Compound & Space group & Case & Theory & Result \\
\hline
hafnium vanadium platinum sulfide HfVPtS₆ & P3m1 & lattice parameters set to HfNbPtS₆ values & rVV10 & DOS near EF (about ±0.2 eV) 0.321 states/eV per atom; spin polarization near the Fermi level 77.09 %; maximum local spin moment 1.173 μ_B \\
Ga2SbTeSe3 & Cm & - & r2SCAN & DOS near EF (about ±0.4 eV) 0.364 states/eV per atom; highest Γ-point phonon frequency of the simulation cell 272.2 cm-1 \\